First-principles data

crystal; space group; method; remark; result; measured
Li(CF4)2(PF6); P-1; r2SCAN+rVV10; -; theoretical direct band gap 9.21 eV; -
SnZr₂S₆; C2/m; r2SCAN+rVV10; -; theoretical direct band gap 1.23 eV; -
Bi₂Ag₃Cs₃; R3̄m; DFT-HSE06; -; "theoretical direct band gap 1.87 eV; bandgap calculated with spin–orbit coupling (SOC) 1.42 eV"; -
Fe₃Tl₂RbO₆; P2₁; DFT-HSE06; -; theoretical direct band gap 3.41 eV; -
TiMnN₂; P6₃mc; DFT-HSE06; -; theoretical direct band gap 1.65 eV; -
LiCa2Mn2P3; P63/mmc; DFT-HSE06; -; theoretical direct band gap 2.33 eV; -
Ra4AcThMo2O12; Cc; DFT-HSE06; -; "theoretical direct band gap 1.70 eV; volumetric mass density 8.50 g/cm³; signed distance to the hull of all other phases (positive above) 15 meV per atom"; -
In₂SrGeO₆; I4₁/acd; DFT-r2SCAN; -; theoretical direct band gap 2.52 eV; -
GeN; P3m1; DFT-r2SCAN; -; theoretical direct band gap 2.52 eV; -
ZrK₃SeBrF₄; I4mm; DFT-HSE06; -; "theoretical direct band gap 4.84 eV; bandgap calculated with spin–orbit coupling (SOC) 4.73 eV"; -
SnHfCo₂O₆; Ibca; r2SCAN+U+rVV10; -; theoretical direct band gap 2.25 eV; -
FeVO3; C2/m; DFT-HSE06; -; theoretical direct band gap 0.92 eV; -
ScNi₂ErO₅; Cmcm; r2SCAN+U; 4f levels left out; theoretical direct band gap 3.60 eV; -
Ag26W7O34; P2; DFT-HSE06; -; "theoretical direct band gap 1.46 eV; volumetric mass density 7.33 g/cm³; signed distance to the hull of all other phases (positive above) 27 meV per atom"; -
Li4SnTe4; Pnma; HSEsol; -; "theoretical direct band gap 1.67 eV; volumetric mass density 4.29 g/cm³; signed distance to the hull of all other phases (positive above) 16 meV per atom"; -
ZnCdS₂; Pmn2₁; DFT-HSE06; -; "theoretical direct band gap 2.51 eV; volumetric mass density 4.45 g/cm³; signed distance to the hull of all other phases (positive above) 15 meV per atom"; -
VAsO₄F; Pnma; r2SCAN+U+rVV10; -; theoretical direct band gap 1.54 eV; -
CaNi2O3(O2); Pmmn; DFT-HSE06; -; "theoretical direct band gap 1.91 eV; volumetric mass density 3.86 g/cm³; signed distance to the hull of all other phases (positive above) 149 meV per atom"; -
MnWO₇Se; P2₁/c; r2SCAN+U+rVV10; -; theoretical direct band gap 1.73 eV; -
BeMnAl2O6; I41/amd; DFT-HSE06; -; "theoretical direct band gap 3.20 eV; volumetric mass density 4.00 g/cm³; signed distance to the hull of all other phases (positive above) 101 meV per atom"; -
Co2Hf2NbN5; P63/mmc; DFT-r2SCAN; -; theoretical direct band gap 0.17 eV; -
VFeCoO₅; C2/c; r2SCAN+U; -; theoretical direct band gap 2.05 eV; -
TiFeO₃F; P4₁; r2SCAN+U; -; theoretical direct band gap 2.68 eV; -
GeO2; P21/c; DFT-HSE06; -; "theoretical direct band gap 4.08 eV; volumetric mass density 6.33 g/cm³; signed distance to the hull of all other phases (positive above) 29 meV per atom"; "GeO2 (phase not stated): density = 4.25 g/cm³; GeO2 (rutile, P42/mnm): band gap = 4.68 eV"
Mg₈Bi₂Te₅; P3m1; DFT-HSE06; -; theoretical direct band gap 1.13 eV; -
TlInO2; I-42d; DFT-HSE06; -; theoretical direct band gap 2.92 eV; -
MgWN2; P63/mmc; DFT-r2SCAN; -; theoretical direct band gap 1.88 eV; -
SmCsSe₂; R3̄m; DFT-HSE06; 4f levels left out; "theoretical direct band gap 3.21 eV; bandgap calculated with spin–orbit coupling (SOC) 2.39 eV"; -
ScY₃O₆; R3; DFT-HSE06; -; "theoretical direct band gap 6.26 eV; bandgap calculated with spin–orbit coupling (SOC) 6.20 eV"; -
HfCoS₃; P2₁/m; HSE06+D3; -; "theoretical direct band gap 1.62 eV; volumetric mass density 5.84 g/cm³"; -
BeNa₂S₂; Ibam; DFT-HSE06; -; "theoretical direct band gap 4.77 eV; volumetric mass density 2.15 g/cm³; signed distance to the hull of all other phases (positive above) -24 meV per atom"; -
Be₃LiBO₅; P2₁; DFT-HSE06; -; theoretical direct band gap 9.63 eV; -